Crystal, Case, Functional, Remark, Result
"free-standing HfO2 slab (parent phase: polar orthorhombic Pca21, orientation: (001), cation layers: 6)", "polar axis c, in-plane lattice relaxed, with areas as cut, with 1 × (OH⁻ added on the positive face and H⁺ added on the negative face) per 26 Å² cell", r2SCAN on r2SCAN+rVV10 geometries, "not checked against measurements; rough, as the bare film leaves this phase", E_ads per charge pair put on the faces of the bare film by taking up H2O (negative if favourable) -0.095 eV
"free-standing ZrO2 slab (parent phase: polar orthorhombic Pca21, orientation: (001), cation layers: 12)", "P ∥ c, 1×2 cell, 1 O²⁻ moved (P− face → P+ face) per 53 Å²", one-shot HSE06 on r2SCAN+rVV10 orbitals and geometries, "not checked against measurements; rough, as the bare film leaves this phase", "formation energy per surface charge pair, referenced to the bare film (negative values are favorable) 2.164 eV"